DFT results

MACE-MPA-0 (machine-learned potential) predicts that CoAuIn [P3m1] (remark: without LO-TO splitting) has a highest optical phonon frequency at Γ of 164 cm⁻¹.
r2SCAN+D3(BJ) gives the (101̄1) surface plane of Ca₃N₂ (calcium nitride) [P3̄m1] (14.8 Å film) an EA of 1.34 eV.